Calculated properties

SiSe2 (silicon diselenide) in I-42d, tetragonal by LDA => incompressibility 27 GPa
Cd2GeSiAs4 in I-42m by PET-MAD-S 1.6 (machine-learned potential) => incompressibility 62 GPa